| formula | space group | system | functional | result |
|---|---|---|---|---|
| Nb3Zr3C2N4 | P4mm, no. 99 | substitutional tantalum impurity at the niobium site (site 1 of 3), 1-in-12 replacement | r2SCAN | density of states within about 0.4 eV of the Fermi level 0.341 states/eV per atom |
| NiAs-type ScTe | - | substitutional lead impurity at the scandium site, 1-in-24 replacement | HISS | density of states within about 0.4 eV of the Fermi level 0.423 states/eV per atom |
| Ba2GaBi5 | I4mm | - | r2SCAN | density of states within about 0.4 eV of the Fermi level 0.489 states/eV per atom |
| ThSiSe | I4/mmm | neutral Se vacancy, 30-atom cell | PBEsol | density of states within about 0.4 eV of the Fermi level 0.304 states/eV per atom |
| La3Ag4Sn2Ge2 | C2/m | In substituting for Sn, 1 in 6 | SOGGA | density of states within about 0.4 eV of the Fermi level 0.347 states/eV per atom |
| VW3S7Te | P3m1, no. 156 | neutral tellurium-on-sulfur antisite (site 2 of 7), cell size N_atoms = 36 | vdW-DF-C09 | density of states within about 0.4 eV of the Fermi level 0.222 states/eV per atom; spin polarisation near the Fermi level -12.18 %; net spin moment of the cell 2.032 μB; largest spin moment on one atom 0.567 μB |
| InAg2Sr5 | Fmmm, no. 69 | neutral indium monovacancy, cell size N_atoms = 32 | MS-PBEl | density of states within about 0.4 eV of the Fermi level 0.783 states/eV per atom |
| Ir3Y5 | P63/mcm, no. 193 | substitutional calcium impurity at the yttrium site (14-fold site), 1-in-20 replacement | HSE06 | density of states within about 0.4 eV of the Fermi level 0.544 states/eV per atom |
| BiCoLa3 | R-3m, no. 166 | - | HSE06 | density of states within about 0.4 eV of the Fermi level 0.725 states/eV per atom |
| AgAl4 | C2/m | - | PBEsol | density of states within about 0.4 eV of the Fermi level 0.364 states/eV per atom |
| Rh2YbSi2 | I4/mmm, no. 139 | - | MS2 | density of states within about 0.4 eV of the Fermi level 0.321 states/eV per atom |
| Pd4Co7Fe | P3m1, no. 156 | - | OFR2 | density of states within about 0.4 eV of the Fermi level 0.894 states/eV per atom; spin polarisation near the Fermi level -59.78 %; largest spin moment on one atom 2.659 μB |
| Sc2C | P-3m1, no. 164 | substitutional lanthanum impurity at the scandium site, 1-in-18 replacement | r2SCAN | density of states within about 0.4 eV of the Fermi level 0.753 states/eV per atom |
| Rh6In3B2Sn2 | P-62m, no. 189 | - | r2SCAN | density of states within about 0.4 eV of the Fermi level 0.330 states/eV per atom |
| Ba4LaSn3O12 | Im-3m | neutral Ar interstitial, 40-atom cell | BEEF-vdW | density of states within about 0.4 eV of the Fermi level 0.553 states/eV per atom |
| Zr3Hf4C7 | R3m, no. 160 | neutral hafnium monovacancy (site 2 of 4), cell size N_atoms = 42 | HSE06 | density of states within about 0.4 eV of the Fermi level 0.213 states/eV per atom |